GW (G0W0@HSE06) predicts that ordered MgSnP0.5As1.5 (space group C2) has a calculated widest band gap in the vicinity of the Fermi level of 1.552 eV and a calculated energy separation between the highest filled and lowest empty states of 1.552 eV.
HSE06 predicts that In_Gd (site 1 of 2) in cubic Gd2O3 (1/16 substitution) has a calculated widest band gap in the vicinity of the Fermi level of 4.623 eV, a calculated energy separation between the highest filled and lowest empty states of 4.623 eV, a total spin moment m_s of the cell of 105 μB and a maximum spin magnetic moment on a single atom of 6.928 μB. As measured, undoped Gd2O3 (Ia-3) has a band gap of 5.2 eV.
PBEsol predicts that Pb_Sn in Ni2AuSn (space group I4/mmm) (1/8 substitution) has an average DOS within approximately ±0.4 eV of the Fermi level of 0.573 states/eV per atom.
r²SCAN+rVV10 gives ordered ZrI0.5Cl0.5Br2 (space group Amm2) (remark: doubtful: it includes the strain energy of another functional's geometry) a ΔE_f of -1.80 eV per atom.
HSE06 predicts that a thin film exposing the (110) face of Pt8Pd (approximately 12 Å thick, {100} in cubic notation) has an average DOS within approximately ±0.2 eV of the Fermi level of 1.212 states/eV per atom.
r2SCAN predicts that Sc_Ca in ordered Sr0.5Ca0.5RhGe (space group P4mm) (1/4 substitution) has a length of lattice vector a of 4.168 angstrom, a length of lattice vector c of 7.469 angstrom, an avg. dopant–NN distance (8 neighbors) of 2.850 angstrom and a relative change in volume per atom of -0.669 %.
HISS predicts that Ni_i^{0} in Y2Ir3NiAl4 (space group P-4m2) (30-atom simulation cell) has an average DOS within approximately ±0.4 eV of the Fermi level of 0.379 states/eV per atom.
PBEsol gives Pt2NiGe4(11-20) surface (space group R-3m) (7.8 Å thick film) a calculated energy band gap of 0.00 eV.
PBEsol predicts that Ni2AlO4 (space group I41/amd) has an average DOS within approximately ±0.4 eV of the Fermi level of 0.532 states/eV per atom, a spin polarization P close to the Fermi level of 77.53 % and a maximum spin magnetic moment on a single atom of 1.187 μB.
r²SCAN+SOC predicts that Rb substituting for Cs (next to 2 Br, 3 Cl and 1 H) in Cs4HCl2Br (space group P2/m) (1 in 16) (remark: doubtful: it includes the strain energy of another functional's geometry) has a ΔE_sub of 0.06 eV.
r2SCAN predicts that Nb3Pd2(101) surface (space group I4/mmm) (5.5 Å thick film) has a work function φ of 4.26 eV.
PBEsol gives Bi_Se in Ni3Se4O10Cl2 (space group C2/m) (1/8 substitution) (remark: not the ground state) a total spin moment m_s of the cell of 11 μB and a maximum spin magnetic moment on a single atom of 1.506 μB.
r2SCAN gives LaCrFeP2 (space group I-4m2) a length of lattice vector a of 3.751 angstrom and a length of lattice vector c of 12.03 angstrom.
r2SCAN gives SrMgZnGa2(100) surface (space group I-4m2) (8.7 Å thick film) an average DOS within approximately ±0.2 eV of the Fermi level of 0.482 states/eV per atom.
HISS gives Ba6Sr2Pd(111) surface (space group Fm-3m) (21.6 Å thick film) (remark: doubtful: it includes the strain energy of another functional's geometry) a γ_surf of 0.27 J/m².
r2SCAN gives CsK2RhO2 (space group I4/mmm) a maximum spin magnetic moment on a single atom of 1.180 μB.
PBEsol gives Y_Pd in L12 FePd3 (1/24 substitution) (remark: doubtful) a total spin moment m_s of the cell of 31.76 μB.
LDA predicts that Al_Pt^{0} in Ca2PtAl3 (space group P63/mmc) (36-atom simulation cell) has an average DOS within approximately ±0.4 eV of the Fermi level of 0.383 states/eV per atom.
MS-B86bl gives GaSn2Sb(110) surface (space group I-42d) (11.2 Å thick film) an average DOS within approximately ±0.2 eV of the Fermi level of 0.158 states/eV per atom.
r²SCAN+D3(BJ) predicts that ZrTe2 (space group Cmc21) has a V/N of 31.5 Å³/atom.
r²SCAN+rVV10 gives Fe_Se^{0} in Rb2FeSe2O6 (space group R-3m) (44-atom simulation cell) a total spin moment m_s of the cell of 22 μB and a maximum spin magnetic moment on a single atom of 3.745 μB.
SOGGA predicts that Sr3Cr2O8(100) surface (space group C2) (12.9 Å thick film) has a work function φ of 2.96 eV.
BEEF-vdW gives Al2Si2S3O3 (space group P1) an average electron effective mass of 0.58 mₑ.
PBEsol gives Ge2Si(001) surface (space group P2/m) (9.7 Å film with H-terminated surfaces) a surface energy γ relative to the bulk crystal and gas-phase H2 of 0.300 J/m².
r²SCAN+SOC predicts that v_Rh^{0} (14-fold site) in Ti2NbRh3 (space group P4/mmm) (24-atom supercell, elemental reference states) (remark: doubtful: it includes the strain energy of another functional's geometry) has an E_f of 2.23 eV.
r2SCAN predicts that ZnGeN2 (space group R3m) has a length of lattice vector a of 3.184 angstrom and a length of lattice vector c of 15.82 angstrom.
M05-2X predicts that a neutral Ca-on-Ba antisite (site 2 of 2) in Ba3CaF8 (space group I4/mmm) (24-atom cell) has a calculated widest band gap in the vicinity of the Fermi level of 11.62 eV and a calculated energy separation between the highest filled and lowest empty states of 11.62 eV.
r²SCAN+SOC gives Nb2WMo8(110) surface (space group C2/m) (9.3 Å thick film) a work function φ of 3.67 eV.
PBEsol+D3 predicts that ordered In0.2Al0.8N(100) surface (space group I-4) (3.5 Å thick film) (remark: doubtful: it includes the strain energy of another functional's geometry) has a γ_surf of 3.79 J/m².
vdW-DF2 gives Ga substituting for Zn in La2FeZnC (space group P4/mmm) (1 in 6) (remark: doubtful: it includes the strain energy of another functional's geometry) a ΔE_sub of -0.28 eV.
r2SCAN predicts that P_Cr^{0} in CrPd5P (space group P4/mmm) (28-atom simulation cell) has an average DOS within approximately ±0.4 eV of the Fermi level of 0.529 states/eV per atom, a spin polarization P close to the Fermi level of 57.99 %, a total spin moment m_s of the cell of 11.74 μB and a maximum spin magnetic moment on a single atom of 3.691 μB.
HSE06 predicts that ordered CdS0.25Se0.5Te0.25(100) surface (space group I-42m) (15.3 Å thick film) (remark: doubtful: the cell's symmetry or starting geometry may have kept it from a lower structure) has an ionization potential (IP) of 5.02 eV.